DFT results

PBEsol on rescaled r2SCAN geometries gives a freestanding nanowire (growth direction [111], diameter 1.26 nm) of ScAl (space group Pm-3m) (Al19Sc19 per period, 38 atoms in total) (remark: partly reconstructed from the ideal cut; functionals differ widely on its moments) a N(E_F) of 1.19 states/(eV atom).
LAK on r2SCAN geometries predicts that an O vacancy holding one H (charge 0; as H on metal; the missing O was bonded to 2 Ga and 2 Zn; nearest metals Zn at 2.0 Å, Zn at 2.1 Å, Ga at 2.1 Å, Ga at 2.3 Å and Zn at 3.1 Å) in amorphous In-Ga-Zn oxide (In:Ga:Zn = 1:3:6) (remark: not checked against measurements; a learned potential made the glass; this form is never the stable one in HSE06) has an overall ESR hyperfine broadening from In, Ga and H nuclei (standard deviation σ) of 56.0 mT, a residual In, Ga and H hyperfine-induced ESR width without the dominant nucleus (SD of the full spectrum about its centre) of 10.3 mT and a spin-density participation ratio normalised to a cell of about 150 atoms of 0.050.